boron phosphide stacked AbA Ca on WSSe whose S, W and Se planes run from the bottom up, anion positions in capital letters, lowest plane first, strained to remove the lattice mismatch | r2SCAN+rVV10 (remark: not checked against measurements) | VBM energy at K with the top-side vacuum level set to zero -5.130 eV | layer 1 character of the valence-band maximum (bottom layer = 1) 84 % | layer 2 character of the valence-band maximum (bottom layer = 1) 16 % | conduction band minimum at K relative to the top vacuum level -4.219 eV | proportion of the conduction-band-edge state localised in layer 1 from the bottom 4 % | proportion of the conduction-band-edge state localised in layer 2 from the bottom 96 %
bilayer of GaSe-type Ga2SSe (S-Ga-Ga-Se from the bottom) in AbbA CbbC stacking, site order: bottom to top, uppercase = anion | rev-vdW-DF2 with spin-orbit coupling (remark: not checked against measurements) | VBM energy at 0.17 of the way from Γ to K, with the vacuum level above the slab set to zero -5.600 eV | layer 1 character of the valence-band maximum (bottom layer = 1) 66 % | layer 2 character of the valence-band maximum (bottom layer = 1) 34 % | vacuum-aligned CBM at the Gamma point (top-side vacuum reference) -4.057 eV | proportion of the conduction-band-edge state localised in layer 1 from the bottom 24 % | proportion of the conduction-band-edge state localised in layer 2 from the bottom 76 %
bilayer of HfSSe (Se-Hf-S from the bottom) on HfSSe (S-Hf-Se from the bottom) in AbC BcA stacking, site order: bottom to top, uppercase = anion | rev-vdW-DF2 (remark: not checked against measurements) | E$_{v}$ vs. top-surface vacuum level -5.861 eV | E$_{C}$ − E$_{vac}$,top -5.258 eV
bilayer of WSiGeN4 (N-Ge-N-W-N-Si-N from the bottom) on WSi2N4 in AbBcBbA BaAcAaB stacking, anion positions in capital letters, lowest plane first, strained to remove the lattice mismatch | r2SCAN+rVV10 (remark: not checked against measurements) | VB edge position at Γ relative to E$_{vac}$ on the upper side -4.506 eV | layer 1 character of the valence-band maximum (bottom layer = 1) 98 % | layer 2 character of the valence-band maximum (bottom layer = 1) 2 % | conduction band minimum at K relative to the top vacuum level -3.102 eV | proportion of the conduction-band-edge state localised in layer 1 from the bottom 0.00 % | proportion of the conduction-band-edge state localised in layer 2 from the bottom 100 %
bilayer of GaSe-type Ga2SSe (S-Ga-Ga-Se from the bottom) on HfS2 in AbC AccA stacking, anion positions in capital letters, lowest plane first, strained to remove the lattice mismatch | rev-vdW-DF2 (remark: not checked against measurements) | E$_{v}$ vs. top-surface vacuum level -6.017 eV | E$_{C}$ − E$_{vac}$,top -5.048 eV
bilayer of H-MoSTe (S-Mo-Te from the bottom) on H-MoSTe (Te-Mo-S from the bottom) in AbA CbC stacking, site order: bottom to top, uppercase = anion | r2SCAN+rVV10 (remark: not checked against measurements) | VB edge position at Γ relative to E$_{vac}$ on the upper side -3.781 eV | layer 1 character of the valence-band maximum (bottom layer = 1) 50 % | layer 2 character of the valence-band maximum (bottom layer = 1) 50 % | conduction band minimum at K relative to the top vacuum level -3.445 eV | proportion of the conduction-band-edge state localised in layer 1 from the bottom 50 % | proportion of the conduction-band-edge state localised in layer 2 from the bottom 50 %
an α-In2Se3-type monolayer of Ga2Se2Te (Se-Ga-Te-Ga-Se from the bottom), relaxed from a polar start, fourfold metal below and sixfold above | DFT (LDA) (remark: not checked against measurements; rough, as the gap is nearly or fully closed; the polar form is unstable; another form is lower than the polar one) | E$_{v}$ vs. top-surface vacuum level -5.045 eV | E$_{C}$ − E$_{vac}$,top -5.270 eV
monolayer SnSSe on monolayer PtSe$_{2}$, Se-Sn-S from the bottom, in AbC AbC stacking, anion positions in capital letters, lowest plane first, strained to remove the lattice mismatch | rev-vdW-DF2 (remark: not checked against measurements) | E$_{v}$ vs. top-surface vacuum level -5.914 eV | E$_{C}$ − E$_{vac}$,top -5.583 eV
monolayer MgCl$_{2}$ on monolayer GaS in antiparallel AbbA BaC stacking, anion positions in capital letters, lowest plane first, strained to remove the lattice mismatch | rev-vdW-DF2 (remark: not checked against measurements) | E$_{v}$ vs. top-surface vacuum level -6.307 eV | E$_{C}$ − E$_{vac}$,top -3.913 eV
vdW heterobilayer (top layer MgCl$_{2}$, bottom layer ZrS$_{2}$, 0° twist, AbC AbC stacking), anion positions in capital letters, lowest plane first, strained to remove the lattice mismatch | HSE06 on r2SCAN+rVV10 geometries (remark: not checked against measurements) | VB edge position at Γ relative to E$_{vac}$ on the upper side -7.003 eV | layer 1 character of the valence-band maximum (bottom layer = 1) 100 % | layer 2 character of the valence-band maximum (bottom layer = 1) 0.00 % | E$_{CBM}$ at M w.r.t. the vacuum above the top surface -5.061 eV | proportion of the conduction-band-edge state localised in layer 1 from the bottom 100 % | proportion of the conduction-band-edge state localised in layer 2 from the bottom 0.00 %
single NbOBr$_{2}$ sheet adopting the NbOI$_{2}$ crystal structure, biaxially strained by -1%, initialized in a polar state and then relaxed | PBEsol with spin-orbit coupling (remark: not checked against measurements) | valence band maximum relative to the vacuum above (at 0.58 of the way from X to S) -5.674 eV | conduction band minimum at Y relative to the top vacuum level -4.914 eV
bilayer with HfSe$_{2}$ below and HfSSe above, AbC AcB stacking, HfSSe layered Se-Hf-S from the bottom, anion positions in capital letters, lowest plane first, strained to remove the lattice mismatch | r2SCAN+rVV10 (remark: not checked against measurements) | VB edge position at Γ relative to E$_{vac}$ on the upper side -5.693 eV | layer 1 character of the valence-band maximum (bottom layer = 1) 99 % | layer 2 character of the valence-band maximum (bottom layer = 1) 1 % | E$_{CBM}$ at M w.r.t. the vacuum above the top surface -4.927 eV | proportion of the conduction-band-edge state localised in layer 1 from the bottom 0.00 % | proportion of the conduction-band-edge state localised in layer 2 from the bottom 100 %
an SnS-type monolayer of SnSiS2 (Si and S above, Sn and S below), relaxed from a polar start | DFT (r2SCAN) (remark: not checked against measurements; another form is lower than the polar one) | E$_{v}$ vs. top-surface vacuum level -5.859 eV | E$_{C}$ − E$_{vac}$,top -4.636 eV
bilayer of GaSe-type GaInTe2 (Te-Ga-In-Te from the bottom) on GaSe-type GaInTe2 (Te-In-Ga-Te from the bottom) in AbbA BaaB stacking, site order: bottom to top, uppercase = anion | DFT (LDA) (remark: not checked against measurements) | E$_{v}$ vs. top-surface vacuum level -5.176 eV | E$_{C}$ − E$_{vac}$,top -4.476 eV
stack of two α-In$_{2}$Se$_{3}$-type In$_{2}$S$_{3}$ quintuple layers in the AcBbA BcCaB configuration with their tetrahedrally coordinated sides toward the van der Waals gap, -4% in-plane biaxial strain, sites labeled bottom to top, uppercase for anions and lowercase for cations | optB86b-vdW (remark: not checked against measurements; a layer's own planes slip at some shifts, so it may keep its form only by symmetry) | E$_{v}$ vs. top-surface vacuum level -6.888 eV | E$_{C}$ − E$_{vac}$,top -5.989 eV
polar α-In$_{2}$Se$_{3}$-type monolayer Ga$_{2}$S$_{3}$ carrying a GaSe-type AlS monolayer on top, 1×1 on 1×1 supercells, polar layer strained to fit, its dipole pointing away from the GaSe-type AlS on its sixfold side | HSE06 on r2SCAN+rVV10 geometries (remark: not checked against measurements) | VBM energy at 0.37 of the way from Γ to K, with the vacuum level above the slab set to zero -6.699 eV | layer 1 character of the valence-band maximum (bottom layer = 1) 6 % | layer 2 character of the valence-band maximum (bottom layer = 1) 94 % | E$_{CBM}$ at M w.r.t. the vacuum above the top surface -4.711 eV | proportion of the conduction-band-edge state localised in layer 1 from the bottom 98 % | proportion of the conduction-band-edge state localised in layer 2 from the bottom 2 %